Calculated properties

We ran DFT (PBEsol) on As on the S site (next to 1 Mo and 2 Nb) in a sheet of NbMoS2Se2 (1 in 12) and found that its DOS near EF (about ±0.4 eV) is 0.559 states/eV per atom.
When the (110) surface of LaY4As5 (C2/m, no. 12) (7.8 Å film) is calculated with rMS-RPBEl, the valence band maximum below the vacuum level is 3.82 eV.
When neutral interstitial Se in Hg2SeTe (R3m, no. 160) (32-atom cell) is calculated with r²SCAN0, the computed largest energy gap near the Fermi level is 1.344 eV and the computed highest occupied to lowest unoccupied eigenvalue gap is 1.344 eV.
When a neutral Nb-on-Zr antisite (site 1 of 3) in Zr3Nb3C2N4 (P4mm, no. 99) (48-atom cell, from the pure elements) is calculated with HSE06 hybrid DFT (remark: doubtful: it includes the strain energy of another functional's geometry), the defect formation enthalpy ΔHf is 1.66 eV.
When Co on the In site in pyrochlore indium digermanate (1 in 8) is calculated with r2SCAN meta-GGA, the substitutional energy is 2.86 eV.
We ran r2SCAN meta-GGA on Ti6GaSi (P-6m2, no. 187) and found that its cell length a is 5.655 Å and its c-axis length is 4.563 Å.
We ran HSE06 hybrid DFT on a neutral Pd vacancy in Y3PdZn2 (P4/mmm, no. 123) (24-atom cell) and found that its DOS near EF (about ±0.4 eV) is 0.606 states/eV per atom.
When Mg substituting for In in InGaZnO4 (Cmcm) (1 in 4) is calculated with r²SCAN+D3(BJ)-ATM (remark: doubtful), the total magnetic moment per cell is 0.347 Bohr magnetons and the maximum atom-resolved spin moment is 0.180 Bohr magnetons.
When a (100)-oriented slab of CaSn4Se6 (about 9 Å thick (on the ordered crystal's own axes)) is calculated with HSE06 hybrid DFT, the DOS near EF (about ±0.2 eV) is 0.283 states/eV per atom.
We ran r²SCAN+D3(BJ) on Mg6Sn5Bi (Immm, no. 71) and found that its E_f is -0.10 eV per atom.
When a neutral Pd vacancy (site 1 of 2) in CrPtPd6 (P4/mmm, no. 123) (32-atom cell) is calculated with DFT (PBEsol), the DOS near EF (about ±0.4 eV) is 1.341 states/eV per atom, the spin polarization near EF is 29.33 % and the maximum atom-resolved spin moment is 2.865 Bohr magnetons.
We ran PET-OMat-S (machine-learned potential) on Cu4MnTeSe3 (Cm) and found that its bulk modulus is 59 GPa.
When SrLa2Cu3Ag3 (P-62m, no. 189) is calculated with AM05, the DOS near EF (about ±0.4 eV) is 0.643 states/eV per atom.
We ran PET-MAD-S 1.6+D3(BJ) (machine-learned potential) on the (100) surface of HgTl4S2 (P-1) (15.5 Å film) and found that its surface formation energy is 0.30 J/m².
We ran r2SCAN meta-GGA on the (110) surface of Ba2Ca3Ag2 (C2/m, no. 12) (4.2 Å film) and found that its surface formation energy is 0.52 J/m².
When HgZn2SSe2 (Imm2, no. 44) is calculated with HISS, the computed bandgap energy is 1.77 eV.